Calculated properties

* surface reaction CH3NC(CH2)O* + O* ⟶ CH3NC(CH)O* + OH* on the Ru(10-11) slab: harmonic transition-state theory on rev-vdW-DF2 (remark: this method missed its lab check on barriers) log10 of the forward rate constant in s⁻¹ (200 °C, per site at unit coverages) -0.5, log10 of the forward rate constant in s⁻¹ (300 °C, per site at unit coverages) 2.0, log10 of the forward rate constant in s⁻¹ (400 °C, per site at unit coverages) 3.7, log10 of the backward rate constant in s⁻¹ (300 °C, per site at unit coverages) 5.4
* loss of one H atom from adsorbed SiH2I2 to the surface, forming SiHI2* and H*, on Si-terminated MoSi2(112) in the tetragonal phase: harmonic transition-state theory on rev-vdW-DF2 (remark: this method missed its lab check on barriers) log10 of the forward rate constant in s⁻¹ (200 °C) 10.6, log10 of the forward rate constant in s⁻¹ (300 °C) 11.0, log10 of the forward rate constant in s⁻¹ (400 °C) 11.2, log10 of the backward rate constant in s⁻¹ (300 °C, per site at unit coverages) 0.5, log10 of the reaction probability per collision from the gas (300 °C) -0.7
* the reaction CH2CHC(C)O* → CHCHC(C)O* + H* on Mo(321): harmonic transition-state theory on r2SCAN+rVV10//rev-vdW-DF2 (remark: the same calculation in rev-vdW-DF2 missed its lab check on barriers) log10 of the forward rate constant in s⁻¹ (200 °C) 10.8, log10 of the forward rate constant in s⁻¹ (300 °C) 11.1, log10 of the forward rate constant in s⁻¹ (400 °C) 11.4, log10 of the backward rate constant in s⁻¹ (300 °C, per site at unit coverages) 4.4
* the reaction CH2CHCHCH2O* → CH2CHCHCHO* + H* on Rh(111): harmonic transition-state theory on r2SCAN+rVV10//rev-vdW-DF2 (remark: the same calculation in rev-vdW-DF2 missed its lab check on barriers; the slab's lower magnetic state isn't used) log10 of the forward rate constant in s⁻¹ (200 °C) 12.3, log10 of the forward rate constant in s⁻¹ (300 °C) 12.4, log10 of the forward rate constant in s⁻¹ (400 °C) 12.6, log10 of the backward rate constant in s⁻¹ (300 °C, per site at unit coverages) 5.2